| crystal | system | functional | remark | result |
|---|---|---|---|---|
| amorphous In-Zn-O with In:Zn = 1:3 | O atom (bonded to 1 In and 3 Zn; 3.82 Å from the defect) at interstitial H (charge -1; as a hydroxyl; nearest metals Zn at 2.4 Å, Zn at 2.4 Å, Zn at 2.7 Å, Zn at 2.8 Å and Zn at 2.9 Å) | HSE06 on r²SCAN geometries | such values missed their lab check; a learned potential made the glass; it may ionize in a larger cell; metals trap two of the electrons, and in HSE06 such forms are almost never as stable as charge +1; includes a lasting rearrangement of the glass | electric quadrupole coupling constant C_Q of the O-17 nucleus 2.68 MHz |
| amorphous Ga-Zn-O with Ga:Zn = 1:2 | O atom (bonded to 2 Ga and 1 Zn; 2.75 Å from the defect) at an O vacancy holding one H (charge -1; as H on metal; the missing O was bonded to 1 Ga and 3 Zn; nearest metals Zn at 1.8 Å, Zn at 1.9 Å, Zn at 1.9 Å, Ga at 2.3 Å and Zn at 3.2 Å) | HSE06 on r²SCAN geometries | such values missed their lab check; a learned potential made the glass; metals trap two of the electrons, and in HSE06 such forms are almost never as stable as charge +1 | electric quadrupole coupling constant C_Q of the O-17 nucleus 5.57 MHz |
| amorphous In-Ga-O with In:Ga = 1:5 | O atom (bonded to 3 Ga at 1.85 to 1.91 Å), sample 4, generated by quenching, no defect introduced | LAK on r²SCAN geometries | such values missed their lab check; a learned potential made the glass | electric quadrupole coupling constant C_Q of the O-17 nucleus 5.01 MHz |
| amorphous Ga2O3 | O atom (bonded to 3 Ga; 3.63 Å from the defect) at interstitial H (charge +1; as a hydroxyl; nearest metals Ga at 2.5 Å, Ga at 2.5 Å, Ga at 2.8 Å, Ga at 2.9 Å and Ga at 3.2 Å) | r²SCAN | such values missed their lab check; a learned potential made the glass; includes a lasting rearrangement of the glass | electric quadrupole coupling constant C_Q of the O-17 nucleus 4.61 MHz; electric-field-gradient (EFG) asymmetry η 0.55 |